Task: estimate the LAK on r2SCAN geometries result for an O atom (bonded to 3 In at 2.07 to 2.08 Å) in InGaZnO4 (amorphous, low density, 4.75 g/cm³) (quenched structure 5, no defects) (remark: such values missed their lab check; a learned potential made the glass).
Answer: ¹⁷O quadrupole coupling C_Q (eQV_zz/h) 3.19 MHz

Q: What does r2SCAN with semicore states give for an O atom (bonded to 3 Ga at 1.83 to 1.92 Å) in gallium zinc oxide (amorphous, 5 Ga per 1 Zn) (quenched structure 2, no defects) (remark: such values missed their lab check; a learned potential made the glass)?
A: The ¹⁷O quadrupole coupling C_Q (eQV_zz/h) is 6.15 MHz.